First-principles data

Task: estimate the r2SCAN result for Pd at the Al position in MoSi2-type AlAu$_2$ (1 out of 9).
Answer: substitution energy 0.63 eV

Q: What does r2SCAN give for As at the S position (site 2 of 3) in ordered Mg$_{0.4}$Cd$_{0.6}$S$_{0.6}$Se$_{0.4}$ (Imm2, orthorhombic) (1 out of 9)?
A: The lattice constant a is 4.223 Å, the lattice constant b is 4.235 Å, the lattice constant c is 28.95 Å, the mean distance from the doped site to its 4 nearest neighbours is 2.615 Å and the change in volume per atom is 1.176 %.

Q: What does WC give for Ta at the Ti position in cubic Al$_3$Ti (1 out of 8) (remark: doubtful: it includes the strain energy of another functional's geometry)?
A: The substitution energy is 0.87 eV.

Q: What does rVV10 give for Re at the Si position in orthorhombic SiSe$_2$ (Ibam, orthorhombic) (1 out of 16)?
A: The substitution energy is 2.69 eV.

Task: estimate the HSE06 result for the (10$\bar{1}$0) surface of Al$_5$Si (P$\bar{6}$2m, hexagonal) (16.9 Å thin film) (remark: doubtful: it includes the strain energy of another functional's geometry).
Answer: surface energy 1.02 J/m²

Q: What does PBEsol give for the (100) surface of Rh$_2$EuGe$_2$ (I4/mmm, tetragonal) (4.1 Å thin film)?
A: The magnetic moment is 1.37 μB per atom.

Q: What does HISS+SOC give for Sb2AsS2 (C2/m)?
A: The calculated widest gap near the Fermi level is 0.783 eV and the calculated gap between filled and empty levels is 0.783 eV.

Q: What does PBEsol give for the neutral Sr vacancy (site 2 of 2) in Sr$_8$Sb$_5$Te (I$\bar{4}$, tetragonal) (28-atom simulation cell, with respect to the elemental phases)?
A: The formation energy is 3.56 eV.